First-principles data

At the r2SCAN meta-GGA level, S3Sc4Tl (space group #194) shows a compression modulus of 92 GPa. According to PBEsol+DMFT at 600 K with a fixed double counting, CoFe3Ga (space group #166) (double counting: fixed, bands: pbesol, kelvin: 600) has a magnetic-ion character at the poorer band edge in DMFT, set to 0 if gapless or if a wide band determines the gap of 0.00 % and a DMFT lasting moment m averaged over the Fe sites of 1.89 μB. At the HSE06 hybrid DFT level, NaSrP (space group F-43m) shows a computed energy gap of 2.3 eV. At the r2SCAN meta-GGA level, D023 Al3Hf shows a V/N of 17 Å^3/atom.